Simulation summary

Pb5Se5S in C2/m
functional: PET-MAD-S 1.6 (machine-learned potential)
formation enthalpy: -0.53 eV/atom

Al₅P₄Sb in I-4, #82
functional: PBEsol
formation enthalpy: -0.46 eV/atom

NbFe₃Ga₂ in P-3m1, #164
functional: MACE-MPA-0 (machine-learned potential)
formation enthalpy: -0.17 eV/atom

Sn₃S₄Se₂ in C2/m, #12
functional: SevenNet-l3i5+D3(BJ) (machine-learned potential)
formation enthalpy: -0.48 eV/atom

Y3Al2N5 in Immm
functional: r2SCAN
formation enthalpy: -1.40 eV/atom

Mo₄Pd₅Pt₃ in C2, #5
functional: r2SCAN
formation enthalpy: -0.22 eV/atom

Ba₈S₇O in P-3m1, #164
functional: HSE06
formation enthalpy: -2.22 eV/atom

La₅Se₄S in I4/mmm, #139
functional: PBEsol
formation enthalpy: -2.07 eV/atom

Ta₂NbW₂Mo₄ in C2/m, #12
functional: SCAN+rVV10
remark: doubtful: it includes the strain energy of another functional's geometry
formation enthalpy: -0.14 eV/atom

ZnCdHg₈S₄Se₆ in C222, #21
functional: SCAN+rVV10
remark: doubtful: it includes the strain energy of another functional's geometry
formation enthalpy: -0.31 eV/atom

CrSb₃SeS₇ in R3m, #160
functional: rev-vdW-DF2
formation enthalpy: -0.38 eV/atom

strontium monoxide (SrO) in P4₂/mnm, #136
functional: PBEsol
remark: doubtful: two programs disagree under PBEsol
formation enthalpy: -2.66 eV/atom
expt.: SrO (cubic, Fm-3m): formation enthalpy -604 kJ/mol

Hf₂NbGa in P4/mmm, #123
functional: BEEF-vdW
remark: doubtful: it includes the strain energy of another functional's geometry
formation enthalpy: -0.23 eV/atom

Ba₄Si₂Te₇S in Pm, #6
functional: PET-OMat-S (machine-learned potential)
formation enthalpy: -1.15 eV/atom

Hf₂Pt₃S₇Se₃ in Cm, #8
functional: PET-OMat-S+D3(BJ) (machine-learned potential)
formation enthalpy: -0.83 eV/atom

SrTiNiAs₂ in I-4m2, #119
functional: PBEsol
formation enthalpy: -0.91 eV/atom